First-principles data

[r²SCAN+rVV10] wurtzite ZnO(0001) surface hydroxylated with 5.6 OH/nm² at bridging sites, reaction [C6H6N]* + MoO2Cl2 → Cl* + [C6H6N]MoO2Cl at a full inhibitor layer of aniline (bound by aniline + OH* → C6H6N* + H2O; 4.9 per nm²), less one molecule per cell,, surface cell area 1.44 nm² (remark: an unconfirmed saddle; the polar slab has an unscreened field): reacting Mo–N bond distance at the saddle point = 2.83 angstrom, reacting Cl–Zn bond distance at the saddle point = 2.42 angstrom, reacting Mo–Cl bond distance at the saddle point = 2.88 angstrom
[r²SCAN+rVV10] clean Rh(111), reaction [C6H6N]* + MoO2Cl2 → Cl* + [C6H6N]MoO2Cl at a full inhibitor layer of aniline (bound by aniline → C6H6N* + ½ H2; 3.0 per nm²), surface cell area 0.99 nm² (remark: an unconfirmed saddle; r2SCAN+rVV10's magnetism here may be an artefact): reacting Mo–N bond distance at the saddle point = 3.07 angstrom, reacting Mo–Cl bond distance at the saddle point = 4.07 angstrom, reacting Cl–Rh bond distance at the saddle point = 2.59 angstrom, reacting N–Rh bond distance at the saddle point = 2.04 angstrom